At the GGA-PBEsol level, Cr2Tl (space group I4/mmm) (+1% uniaxial strain along [001]) shows a unit-cell edge length a of 3.022 Å, a cell parameter along the c axis of 9.635 Å, a theoretical density of 11.64 g cm⁻³, a mean nearest-neighbour (NN) spacing of 2.536 Å, a shortest bond length from Tl to its first coordination sphere of 2.850 Å and a longest Tl bond length in the first coordination shell of 3.022 Å.

According to MACE-MPA-0 (machine-learned potential), NiAl₇ (space group C2/m) has an incompressibility of 94 GPa.

At the PET-OMat-S (machine-learned potential) level, K₄SrSe₂I₂ (space group P4/mmm) shows a ΔE_f of -1.32 eV atom⁻¹.

According to HSE06@PBE, TlGeI₃ (space group R3m) (ε_[0001] = +0.8%, uniaxial) has a computed lowest direct bandgap of 1.355 eV.

According to BLYP, TaMoN₂ (space group P3̄m1) (under biaxial strain of +0.8% in the (101̄0) plane) has a volume of 11.1 A^3/atom.

According to rSCAN, MgSn₅O₆ (space group P4mm) has a direction-averaged hole mass m_h (harmonic mean) of 1.198 m_e.

According to LDA, GeSi2 (space group Imm2) (-0.8% biaxial strain in the (001) plane) has a lowest Γ-point phonon frequency excluding acoustic modes (imaginary reported as negative) of 102.8 cm⁻¹.

According to GGA-PBEsol, rhombohedral perovskite LaAlO₃ has a computed lowest direct bandgap of 3.994 eV. Experiment gives it a band gap of 5.6 eV (perovskite).